Computed values

Within vdW-DF3-opt1, orthorhombic ordered Mg0.5Cd0.25Zn0.25Te0.75Se0.25 [Pmm2, no. 25] is found to have a hole mass (harmonic mean over directions) of 0.567 m_e and an energy of mixing from Mg2CdZnTe4 and Mg2CdZnSe4 in the Pmm2 structure of 15.11 meV/atom.
Within LDA, hexagonal NaBrF2 [P63/mmc, no. 194] is found to have a hole mass (harmonic mean over directions) of 1.085 m_e.